Computed values

A neutral Zn-site vacancy (site 1 of 3) in Mg1 Se6 Zn5 (space group Pmm2) (24-atom cell) was studied in r²SCAN (remark: doubtful: the moment doesn't fit the electron count, so bands are partly filled on this k-mesh), where its net μ_spin per cell equals 1.382 μ_B and its maximum atom-resolved spin moment equals 0.221 μ_B. A substitutional Zn impurity at the Al site in ordered CuGa0.5Al0.5O2 (space group P-3m1) (under -1.2% of biaxial strain in the (0001) plane, 1 in 4) was studied in PBEsol (remark: doubtful), where its net μ_spin per cell equals 0.999 μ_B. A neutral Ga-site vacancy in ordered GaAs0.25P0.75 (space group P-43m) (32-atom cell) was studied in PBE (remark: doubtful: the moment doesn't fit the electron count, so bands are partly filled on this k-mesh), where its net μ_spin per cell equals 1.81 μ_B and its maximum atom-resolved spin moment equals 0.151 μ_B. A neutral P-site vacancy in high-temperature tetragonal NbPO5 (28-atom cell) was studied in PBEsol, where its net μ_spin per cell equals 5 μ_B and its maximum atom-resolved spin moment equals 0.917 μ_B. A neutral Cs-on-Rb antisite in Cr1 Cs1 F6 K1 Rb1 (space group F-43m) (40-atom cell) was studied in PBEsol, where its net μ_spin per cell equals 12 μ_B and its maximum atom-resolved spin moment equals 2.349 μ_B. A substitutional As impurity at the C site in Al2 C1 S1 (space group R3m) (under -2% of biaxial strain in the (0001) plane (on the ordered crystal's own axes), 1 in 7) was studied in LDA (remark: doubtful), where its net μ_spin per cell equals 0.003 μ_B and its maximum atom-resolved spin moment equals 0.000 μ_B. Within r²SCAN, a neutral Nb vacancy in Y2TaNbO8 (space group C2) (48-atom cell) is found to have a net μ_spin per cell of 5 μ_B and a maximum atom-resolved spin moment of 1.292 μ_B. N substituting for O in CrReO4 (space group P-43m) (12.5% N) was studied in PBEsol (remark: doubtful: the moment doesn't fit the electron count, so bands are partly filled on this k-mesh), where its net μ_spin per cell equals 8.883 μ_B and its maximum atom-resolved spin moment equals 2.887 μ_B.